First-principles data

rock-salt rubidium fluoride (001), 11.2 Å thick film by HSE06@PBE => electron affinity 0.7 eV
Cs2TiBrICl4 in I4mm by PET-MAD-S 1.6+D3(BJ) (machine-learned potential) => stiffness matrix element C44 10.82 GPa, ω_max(Γ) of the simulation cell 329.2 cm-1, enthalpy of mixing ΔH_mix from the I4mm end members Cs2TiBrI5 and Cs2TiBrCl5 2.470 meV atom⁻¹
quartz (silicon dioxide) in P3221, (0001) surface, 5.5 Å thick film by r²SCAN+rVV10 (remark: doubtful: it includes the strain energy of another functional's geometry) => surface energy 2.6 J m⁻²; vs experimental value: SiO2 (quartz, P3121): mean surface energy 0.78 J/m² (powder)
Ba2SrZr2SnO9 in P3m1 by GGA-PBEsol (remark: doubtful: it includes the strain energy of another functional's geometry) => formation energy -3.0 eV per atom